DFT results

compound  space group  theory  average electron effective mass [mₑ]
UCoKSe3  Cmcm  r2SCAN+rVV10  3.80
RhBaKF6  F-43m  DFT (r2SCAN)  2.30